[DFT-r2SCAN] CuCd2AlSeS3 [Cm, monoclinic]: density = 4.54 g/cm³, energy above competing phases = 45 meV/atom, cohesive energy = 3.46 eV/atom
[DFT-PBEsol] Li2Cu3Ga [R-3m, rhombohedral]: density = 5.55 g/cm³, energy above competing phases = 9 meV/atom, states at Fermi level = 0.27 per eV per atom
[DFT-r2SCAN] Ta7Nb8PtC16 [P-1, triclinic]: density = 11.08 g/cm³, energy above competing phases = 150 meV/atom, cohesive energy = 7.84 eV/atom, states at Fermi level = 0.33 per eV per atom
[DFT-r2SCAN] Ag16Cu8RhO4(PO4)7 [P1]: density = 6.22 g/cm³, energy above competing phases = 106 meV/atom, cohesive energy = 4.21 eV/atom
[r2SCAN+rVV10] Nb3Se2 [I4/mmm, tetragonal]: density = 7.42 g/cm³, energy above competing phases = 22 meV/atom, cohesive energy = 5.87 eV/atom, states at Fermi level = 0.37 per eV per atom
[DFT-r2SCAN] SrAu2Se2 [I4_1/amd, tetragonal]: density = 7.87 g/cm³, cohesive energy = 3.69 eV/atom
[r2SCAN+rVV10] Bi2Ge2Se5 [P-3m1, trigonal]: density = 6.83 g/cm³, energy above competing phases = 41 meV/atom, cohesive energy = 3.28 eV/atom
[DFT-r2SCAN] Ti7SiN8 [Fm-3m, cubic]: density = 5.32 g/cm³, energy above competing phases = 175 meV/atom, cohesive energy = 6.40 eV/atom, states at Fermi level = 0.48 per eV per atom
[r2SCAN+rVV10] LuScO3 [Ibca, orthorhombic]: density = 6.96 g/cm³, energy above competing phases = 15 meV/atom, cohesive energy = 7.37 eV/atom
[B3LYP] Ba8Sr7Bi8PdIn8O48 [P1]: density = 7.11 g/cm³, energy above competing phases = 33 meV/atom
[DFT-r2SCAN] Rh2ZrGa [I4/mmm, tetragonal]: density = 9.81 g/cm³, energy above competing phases = -63 meV/atom, cohesive energy = 5.78 eV/atom, states at Fermi level = 0.26 per eV per atom
[DFT-r2SCAN] Sc6Ni2Pd [P-3m1, trigonal]: density = 4.82 g/cm³, energy above competing phases = 6 meV/atom, cohesive energy = 4.62 eV/atom, states at Fermi level = 0.81 per eV per atom